Mn substituting for Mo at the coincidence interface of tetragonal MoSi2(110) with β-Si3N4(0001), one solute atom per 0.53 nm², matched at 3:1 surface cells, rotated by 29.9°, Si3N4 strained by 3.1% and 2.8%; DFT (r2SCAN) (remark: not checked against measurements; an idealized interface, with no sites tried inside the Si3N4; the fracture surfaces are metastable; includes a transfer of charge that parted faces wouldn't have); free-surface segregation energy from a substitutional site in bulk MoSi2 (negative if bound) (solute on the Si3N4 fracture surface): -0.78 eV